Computed values

- Pd<sub>15</sub>Zn<sub>4</sub>Sb (space group #123): r²SCAN reflectivity at 450 nm 61 %, reflectivity at 550 nm 62 %, reflectivity at 633 nm 62 %, reflectivity at 650 nm 63 %
- Tl<sub>3</sub>O<sub>4</sub> (space group #227): r²SCAN reflectivity at 450 nm 21 %, reflectivity at 550 nm 14 %, reflectivity at 633 nm 6 %, reflectivity at 650 nm 6 %
- V<sub>2</sub>Mo<sub>3</sub>Al (space group #12): r²SCAN reflectivity at 450 nm 56 %, reflectivity at 550 nm 58 %, reflectivity at 633 nm 59 %, reflectivity at 650 nm 60 %
- Pd<sub>3</sub>Ag<sub>5</sub> (space group #65): r²SCAN reflectivity at 450 nm 49 %, reflectivity at 550 nm 53 %, reflectivity at 633 nm 57 %, reflectivity at 650 nm 58 %
- CaNiRhGa2 (space group I-4m2): r²SCAN reflectivity at 450 nm 51 %, reflectivity at 550 nm 58 %, reflectivity at 633 nm 59 %, reflectivity at 650 nm 59 %
- SrZn<sub>3</sub>In<sub>9</sub> (space group #12): r²SCAN reflectivity at 450 nm 85 %, reflectivity at 550 nm 83 %, reflectivity at 633 nm 83 %, reflectivity at 650 nm 83 %
- Mg<sub>2</sub>PtZn (space group #59): r²SCAN reflectivity at 450 nm 69 %, reflectivity at 550 nm 79 %, reflectivity at 633 nm 77 %, reflectivity at 650 nm 77 %
- Sc<sub>6</sub>OsTe<sub>2</sub> (space group #189): r²SCAN reflectivity at 450 nm 42 %, reflectivity at 550 nm 40 %, reflectivity at 633 nm 54 %, reflectivity at 650 nm 56 %
- La2Ni4PtAs3 (space group P-4m2): r²SCAN reflectivity at 450 nm 42 %, reflectivity at 550 nm 45 %, reflectivity at 633 nm 50 %, reflectivity at 650 nm 51 %
- BaCuAsF (space group #129): r²SCAN reflectivity at 450 nm 18 %, reflectivity at 550 nm 23 %, reflectivity at 633 nm 17 %, reflectivity at 650 nm 15 %
- AgAu<sub>2</sub> (space group #164): r²SCAN reflectivity at 450 nm 55 %, reflectivity at 550 nm 77 %, reflectivity at 633 nm 90 %, reflectivity at 650 nm 91 %
- TiNiZn2 (space group F-43m): r²SCAN reflectivity at 450 nm 53 %, reflectivity at 550 nm 45 %, reflectivity at 633 nm 49 %, reflectivity at 650 nm 50 %
- Y<sub>2</sub>HfPt<sub>4</sub>Ga<sub>3</sub> (space group #115): r²SCAN reflectivity at 450 nm 43 %, reflectivity at 550 nm 49 %, reflectivity at 633 nm 49 %, reflectivity at 650 nm 50 %
- Sc<sub>3</sub>Au<sub>4</sub>Sn<sub>4</sub> (space group #71): r²SCAN reflectivity at 450 nm 54 %, reflectivity at 550 nm 56 %, reflectivity at 633 nm 55 %, reflectivity at 650 nm 55 %
- La<sub>3</sub>Au<sub>2</sub>Zn<sub>2</sub>Ge<sub>4</sub> (space group #71): r²SCAN reflectivity at 450 nm 51 %, reflectivity at 550 nm 51 %, reflectivity at 633 nm 49 %, reflectivity at 650 nm 50 %
- ZrCuZn2 (space group F-43m): r²SCAN reflectivity at 450 nm 42 %, reflectivity at 550 nm 45 %, reflectivity at 633 nm 53 %, reflectivity at 650 nm 54 %